Calculations on an F atom (bonded to 3 Mo of the surface; one of 3 alike) of reacted NF3 (split into N (on Mo) and 3 × F (on Mo)) on clean (110) surface of molybdenum (0.89 nm⁻² coverage) with PBEsol ΔSCF on r2SCAN+rVV10 geometries (remark: not checked against measurements; other products may be lower) yield a BE(F 1s) + Φ(adsorbate-free surface) − BE(F 1s, F bonded to N in NF3 gas) of -5.23 eV.
With r2SCAN+rVV10, we obtain for one Au atom on a free-standing graphene membrane with a N-substituted one-ring nanopore (6 C atoms missing, 6 rim atoms replaced by N) (at its landing site) a QB(Au) of 0.52 e, a Hirshfeld spin moment of Au of 0.00 μB, a spin moment of the whole cell (N↑ − N↓) of 0 μB and a closest Au–N distance of 2.38 angstrom.
Calculations on the recoil ejection of O from the surface of initially bare TiN(100), then modified (added O: 2.8 per nm²) (kick along the outward normal to the O atom, which has 1 O-Ti bond to the surface and is outermost, 0.71 nm² cell at 0 K) with r2SCAN molecular dynamics (remark: not checked against measurements) yield a threshold recoil energy of 7.93 eV and a recoil threshold energy normalised by the frozen-atom removal energy of 1.11.
With scalar-relativistic r2SCAN, we obtain for an isolated neutral Y–Cs atom pair (most stable electronic state found) an energy separation of the two lowest-lying electronic configurations found at an internuclear distance of 1.2 Å of 0.27 eV, an energy separation of the two lowest-lying electronic configurations found at an internuclear distance of 1.3 Å of 0.13 eV, an energy separation of the two lowest-lying electronic configurations found at an internuclear distance of 1.4 Å of 0.10 eV, an energy separation of the two lowest-lying electronic configurations found at an internuclear distance of 1.5 Å of 0.31 eV, an energy separation of the two lowest-lying electronic configurations found at an internuclear distance of 1.6 Å of 0.15 eV and an energy separation of the two lowest-lying electronic configurations found at an internuclear distance of 1.8 Å of 0.02 eV.
Calculations on (cyclopentadienyl)trimethoxohafnium adsorbed on amorphous Ta2O5 with 4.7 OH per nm² (1.27 nm² cell, gas at 10 Pa) with transition-state theory on HSE06-D3(BJ)//r2SCAN+rVV10 (remark: not checked against measurements; includes a rearrangement of the surface; one patch of a glass that a learned potential made; the slab has a lower form) yield a log10 of the equilibrium fractional coverage of the molecular (non-dissociated) precursor state at 250 °C, ignoring its reactions of -0.1.
Calculations on a substitutional P impurity at the B site (PB) in cubic AsB (space group F-43m) (q = +1, spin S = 1/2) with HSE06 (partly with r2SCAN force constants) + T-matrix (remark: not checked against measurements; leaves out scattering by the defect's spin or reorientation; rough, as its electronic state depends on the k-points) yield a phonon frequency at the scattering resonance of 2.4 THz.
With r2SCAN with semicore states, we obtain for a Zn atom (bonded to 4 O at 1.93 to 2.13 Å) in amorphous InGaZnO4 (defect-free, quenched sample 4) (remark: such values missed their lab check; a learned potential made the glass) a ⁶⁷Zn quadrupole coupling C_Q (eQV_zz/h) of 24.4 MHz.
With PBEsol ΔSCF on r2SCAN+rVV10 geometries, we obtain for a C atom (in CH3Al; bonded to 3 H and Al) of reacted AlMe3 (split into CH3Al (on W) and 2 × CH3 (on W)) on clean (110) surface of tungsten (0.88 nm⁻² coverage) (remark: not checked against measurements; other products may be lower) a ΔBE(C 1s) vs. C bonded to 3 H and Al in AlMe3(g) (adsorbate-free surface work function added) of -1.06 eV.
With HSE06 on r2SCAN+rVV10 geometries, we obtain for polar orthorhombic HfO2 (space group 29) with cation-site Sc at 6.25% and compensating O vacancies on 1.56% of the O sublattice ((001) epitaxial film, -1% biaxial strain, alloy modeled by one Hf30Sc2O63 SQS) (remark: not checked against measurements) a calculated band gap (counting any defect levels) of 5.05 eV.
Calculations on La-doped m-Hf0.5Zr0.5O2 (space group P21/c), 6.25 cat.% La, with 1.56% compensating and 3.12% uncompensated vacancies on the O sites (0 GPa, Hf15Zr15La2O61 quasirandom supercell, single configuration) with r2SCAN+rVV10 (remark: not checked against measurements) yield a shortest cell edge in the pseudocubic setting of 5.114 angstrom, a pseudocubic lattice parameter bpc, with apc ≤ bpc ≤ cpc of 5.244 angstrom and a longest pseudocubic axis of 5.269 angstrom.
With rev-vdW-DF2, we obtain for adsorbed HCOO on the (111) surface of rhodium (A = 1.01 nm²) a work function of the adsorbate-covered surface at 8.9 per nm² of 5.50 eV, a Δq_Bader per adsorbate (mean, negative for electron gain) at 8.9 nm⁻² of -0.45 e, a work function of the adsorbate-covered surface at 9.9 per nm² of 6.49 eV and a Δq_Bader per adsorbate (mean, negative for electron gain) at 9.9 nm⁻² of -0.43 e.
With r2SCAN+rVV10, we obtain for a single Pt atom adsorbed on a two-monolayer pseudomorphic Pt film on Ru(0001) (remark: the added element's arrangement is assumed) a distance to the closest Pt atom at the transition state for the easiest surface hop of 2.50 angstrom, a hTS of the easiest hop (zero at the clean surface's outermost atom) of 1.97 angstrom, a Bader charge at the transition state for the most favourable hop of -0.01 e and an unsigned Hirshfeld spin moment of the adatom in the transition state for the easiest hop of 0.00 μB.
Calculations on adsorbed CH3CHCH on Co(0001) with RPBE//rev-vdW-DF2 (remark: the same calculation in rev-vdW-DF2 missed its lab check) yield a formation energy (reference species: CH4(g), H2(g)) of 3.40 eV.
With r2SCAN+rVV10, we obtain for H2S adsorbed on fluorinated α-Al2O3(0001), with 15.3 bridging F per nm² (coverage 0.73 per nm², intact) a shortest adsorbate-surface S(ads)···F(surf) contact (non-bonded) of 3.11 angstrom and a largest change in S–H bond distance upon adsorption of 0.001 angstrom.
Calculations on Pd(111) with one top-layer Pd atom replaced by P with RPBE on rescaled rev-vdW-DF2 geometries (remark: the same calculation in rev-vdW-DF2 missed its lab check on pure metals) yield a P-on-Pd defect formation energy E_f (chemical potentials: gas-phase PH3 − 3/2 H2 for P, elemental solid for Pd) of -1.46 eV and an E_segr from a like site at 4.5 Å depth to this site (negative if exothermic) of -0.65 eV.
Calculations on interstitial C (C_i) in monoclinic Ga2O3 (total spin moment of 0 μB in the +2 charge state and 1 μB in the +1 charge state) with r2SCAN meta-GGA (remark: one charge is never the lowest (negative U); from an extrapolated curve; such values missed their lab check) yield a lattice relaxation energy in charge state +1, starting from the relaxed structure of charge state +2 of 1.19 eV and an electron–phonon coupling strength (Huang–Rhys factor) in charge state +1, from the geometry of charge state +2 of 26.
With r2SCAN on r2SCAN+rVV10 geometries, we obtain for a freestanding HfO2 membrane with (101) faces and 16 cation layers, derived from the polar oIII polymorph (Pca2_1) (polar axis [001], no adsorbates, faces labeled by the initial (as-cut) polarization direction) (remark: not checked against measurements; the film left that phase as it relaxed, and what it became depends on the search; the phase may yet survive in DFT; a lower form may have been missed) a slab energy in excess of the bulk crystal divided by the total area of both surfaces of 2.158 J m-2, an E_rel (reference: bulk monoclinic P21/c) of 368.1 meV per cation and an E_vac at the face with positive polarisation charge referenced to E_vac at the face with negative polarisation charge of -0.30 eV.
Calculations on the gas-phase dissociative electron attachment e⁻ + Mo(iPrCp)2H → Mo(iPrCp)H⁻ + iPrCp with PBE0-D3(BJ)//ωB97X-D3(BJ) (remark: not checked against measurements; a ground state's spin is unsure) yield a thermochemical threshold Eth(0 K) of 4.09 eV.
With RPBE//r2SCAN+rVV10, we obtain for the etch step *Re + *Br → ReBr(g) (the Re is an adatom, and takes Br from the terrace) on Re(0001) with 1.0×10¹⁴ Br/cm² on its terrace (cell area 1.05 nm²) (remark: not checked against measurements) a ΔE to the adsorbed final state, prior to desorption of 0.19 eV and a reaction energy to the adsorbed product in its most stable configuration found of -0.45 eV.
With scalar-relativistic r2SCAN, we obtain for an isolated neutral Mn–Lu atom pair (lowest electronic state found, relative to the separated-atom limit) (remark: not checked against measurements) a potential energy of interaction with the atoms 0.3 Å apart of 9792.1 eV, a potential energy of interaction with the atoms 0.35 Å apart of 6500.7 eV, a potential energy of interaction with the atoms 0.4 Å apart of 4396.4 eV, a potential energy of interaction with the atoms 0.45 Å apart of 3040.4 eV, a potential energy of interaction with the atoms 0.5 Å apart of 2159.4 eV and a potential energy of interaction with the atoms 0.6 Å apart of 1157.8 eV.
With B2GP-PLYP-D3(BJ)//ωB97X-D3(BJ), we obtain for the gas-phase dissociative ionization e⁻ + MoCl4(NEt2) → MoCl4 + NEt2⁺ (rearranged) + 2 e⁻ (remark: not checked against measurements) a thermochemical threshold Eth(0 K) of 7.25 eV.
With one-shot HSE06 on r2SCAN+rVV10 orbitals and geometries, we obtain for a free-standing (101) film of 6 cation layers cut from tetragonal (P42/nmc) ZrO2 (indexed on a 3.6 × 3.6 × 5.2 Å cell, bare, doped with 1 La for Zr and 1 interstitial H per 45 Å² cell, dopants in the middle layers) (remark: not checked against measurements; the k-mesh can miss a band edge) an ionisation energy on the higher-vacuum-level side of 7.93 eV, a lower of the two faces' vacuum levels minus the valence band edge energy of 7.59 eV, an EEA on the high-vacuum-level side of the film of 2.61 eV, an electron affinity χ at the face with the lower vacuum level of 2.27 eV and a calculated band gap (counting any surface states) of 5.32 eV.
Calculations on a Ga atom (neighbours O at 1.80, 1.88, 1.88 and 1.90 Å; nearest metal Zn at 3.04 Å) in amorphous Ga-Zn mixed oxide with a molar Ga-to-Zn ratio of 2:1 (quenched sample no. 2, free of defects) with LAK ΔSCF on r2SCAN geometries (remark: not checked against measurements; a learned potential made the glass) yield a Ga 2p BE shift vs. mean Ga BE of the defect-free film of -0.19 eV.
With r2SCAN molecular dynamics, we obtain for the recoil ejection of O from the surface of α-cristobalite SiO2(101) surface with 4.9 F atoms per nm² (kick 50° from the outward normal at a random open azimuth to the O atom, which has 2 O-Si bonds to the surface and lies 1.42 Å below the highest atom, 1.63 nm² cell at 0 K, one trajectory after a recoil of 14.05 eV) an E⊥(O) at t = 6.75 fs of 4.64 eV, an E⊥(O) at t = 14.6 fs of 2.15 eV, an E⊥(O) at t = 27.37 fs of 0.81 eV, an E⊥(O) at t = 48.18 fs of 0.27 eV, an E⊥(O) at t = 79.83 fs of 0.19 eV and an E⊥(O) at t = 109.83 fs of 0.28 eV.
Calculations on the reaction P=O + H2O → P(OH)-OH of one molecule with one P=O bond in PSG with a cation fraction P/(P + Si) of 1/9 (model Si32P4O74) (arithmetic mean across 3 typical bonds) with r2SCAN on r2SCAN+rVV10 geometries (remark: barely checked against measurements; the glass is a bond-switching model; probably about 0.2 eV too low, to judge by coupled cluster on molecules) yield a ΔE‡ (relative to the separated gas molecule and glass) of 1.25 eV and an activation energy Ea from the lowest-energy pre-reaction state at the bond of 1.62 eV.
With PBEsol on r2SCAN geometries, we obtain for V on Ta's site in amorphous Ta4N5 (mean over sites) (remark: not checked against measurements; a learned potential made the glass; some hops differ from the host atom's; sites were chosen for an easy hop of the host's atom) an Eb(solute–V_Ta), neighbouring pair, positive for attraction of -0.34 eV and a relative activation energy for vacancy hopping vs Ta (barrier difference less binding) of 0.15 eV.
Calculations on the first transition state in the aqueous cleavage of the Si-O bond of Si(OSiH3)(OH)2-OSiH3 (a cluster model of SiO2) by acetic acid (3 further explicit waters, etchant at 1 mol/L, associative path; at this point: Si-O forms) with ωB97M-V/SMD//B3LYP-D4 yield a bond order (Wiberg) of the Si–O linkage to the departing fragment of 0.70, an IAO net charge q(Si) of the central atom of 1.88 e, an intrinsic atomic orbital (IAO) charge of the departing oxygen of -1.01 e and a Wiberg bond index of the forming Si–O bond of 0.23.
With r2SCAN meta-GGA, we obtain for an O atom (bonded to 2 In and 2 Zn; 2.44 Å from the defect) at an O vacancy holding two H (charge 0; as two H on metals; the missing O was bonded to 1 In, 1 Ga and 2 Zn; nearest metals In at 1.9 Å, Ga at 2.0 Å, Zn at 2.1 Å, Zn at 2.2 Å and Zn at 3.6 Å) in amorphous 2:1:1 indium-gallium-zinc oxide (remark: not checked against measurements; a learned potential made the glass; with the core hole its sign may differ) a ΔEB(O 1s, initial state) with respect to the pristine-film O average of 0.38 eV and an O 1s binding energy shift in the initial-state approximation, relative to the same atom without the defect of 0.29 eV.
Calculations on one Ar atom in Si32C16O48H32 supercell representing OSG (SiCOH) with one CH2 bridge per three oxygen bridges with transition-state theory on r2SCAN on r2SCAN+rVV10 geometries (remark: not checked against measurements; the glass is a bond-switching model; may hold only below about 10^5 Pa; uncertain by an order of magnitude or more; a real film may be far more permeable) yield a log10 permeability in mol/(m s Pa) at 25 °C (dilute-gas limit, median of 5 cells) of -28.4.
Calculations on CH3NC(CH3)NCH2* → CH3NC(CH3)NCH* + H* on Ru/Si-terminated RuSi(110) with the CsCl structure with optB88-vdW//rev-vdW-DF2 (remark: not checked against measurements) yield an energy change of the surface reaction, each species adsorbed on its own of 0.63 eV.
Calculations on the F dopant at the O site of amorphous In-Zn-O with cation ratio In:Zn = 1:2 (O site, d(Zn–O) = 1.86, 1.90, 1.90 Å in the defect-free cell) with HSE06 (relaxed in HSE06) (remark: a learned potential made the glass; not checked against measurements; one site in one model) yield a reaction energy for filling the oxygen vacancy with ½F2 (charge state 0 → +1, Fermi level at the CBM, negative if favorable) of -4.16 eV and a reaction energy for filling the oxygen vacancy with ½F2 (charge state +2 → +1, Fermi level at the CBM, negative if favorable) of -4.61 eV.
Calculations on the recoil ejection of OH from the surface of hydroxylated monoclinic ZrO2(-111), with 4.5 bridging OH per nm² (recoil: 6.595 eV to whole OH, direction: outward normal, O-Zr bonds to surface: 2, depth of group's O below highest atom: 0.39 Å, cell: 1.33 nm², temperature: 0 K, one trajectory) with r2SCAN molecular dynamics (remark: the fragment may still share charge with the slab where its flight was stopped) yield a maximum atomic displacement in the slab as the OH clears the surface of 0.90 angstrom.